Simulation summary

r2SCAN meta-GGA gives BaIn (Pmma) a plasma frequency of 3.38 eV, a rms Fermi velocity of 6.14 ×10⁵ m/s, a resistivity times mean free path of 27.4 ×10⁻¹⁶ Ω m², a lowest plasma frequency of 1.95 eV, a highest plasma frequency of 5.01 eV and a resistivity times mean free path along best axis of 12.6 ×10⁻¹⁶ Ω m².